Crystal, System, Theory, Remark, Result
Pca2₁ ZrO2, "biaxial strain +2% in the (101) film plane, domain-wall-free polarization switching through the t-phase", HSE06 on r2SCAN+rVV10 geometries, not checked against measurements, "transition-state energy for polarization switching, relative to the initial polar state 23.8 meV per formula unit"
otherwise bare GaN(10-10) surface under −1.5% biaxial strain, "reaction CH3* + H* → CH4(g) (recombinative desorption) at two bonded surface atoms (Ga-CH3 and N-H), surface cell area 1.28 nm²", ωB97M-V//r2SCAN+rVV10, r2SCAN+rVV10 missed its lab check on barriers, barrier height 2.64 eV; ΔE‡_rev (adsorbed products) 1.14 eV